Computed values

According to HSE06, B2CdGeO6 [R-3, no. 148] (in the unit cell of MgB2GeO6) has a calculated lowest direct bandgap of 6.785 eV.
According to evGW0@PBEsol, C2MgNa2O6 [R-3m, no. 166] has a calculated lowest direct bandgap of 7.397 eV.
According to PBEsol, C3GeZr2 [P3m1, no. 156] has a calculated lowest direct bandgap of 0.715 eV.
According to HSE06, ordered Si0.5Sn0.5 [Imm2, no. 44] (under uniaxial strain of -4.5% in the [001] direction, other dimensions fixed) has a calculated lowest direct bandgap of 0.196 eV.